First-principles data

bixbyite In2O3 in Ia-3, Ga on In's site next to N on O's site, charge 0, spin 1/2, on the In site with 6 O at a mean 2.19 Å, about C1 symmetry, nucleus: In with 5 O at 2.17 to 2.21 Å and 1 N at 2.25 Å, 2.25 Å from the atom with the most spin | HSE (remark: the isotropic part lacks core polarization) | Fermi contact hyperfine parameter a of ¹¹⁵In -148 MHz | anisotropic ¹¹⁵In hyperfine interaction constant b (A∥ = a + 2b) 2.64 MHz
IGZO in No. 10, V<sub>Zn</sub>-W<sub>In</sub> associate, Ga and Zn ordered in rows, charge 0, spin 1/2, on the In site with 6 O at a mean 2.19 Å, about C1 symmetry, nucleus: In with 6 O at 2.15 to 2.23 Å, 3.34 Å from the atom with the most spin | HSE (remark: sensitive to the k-mesh; the isotropic part lacks core polarization) | Fermi contact hyperfine parameter a of ¹¹⁵In 410 MHz | anisotropic ¹¹⁵In hyperfine interaction constant b (A∥ = a + 2b) 4.60 MHz
zinc-blende InP in F-43m, vacancy of P next to interstitial H, charge +1, spin 1/2, about Cs symmetry, nucleus: In with 4 P at 2.55 to 2.56 Å, 4.23 Å from the atom with the most spin, mean of 2 alike | DD-PBE0 on HSE06 geometries (remark: this charge is never the stable one; the isotropic part lacks core polarization) | Fermi contact hyperfine parameter a of ¹¹⁵In 143 MHz | anisotropic ¹¹⁵In hyperfine interaction constant b (A∥ = a + 2b) 7.58 MHz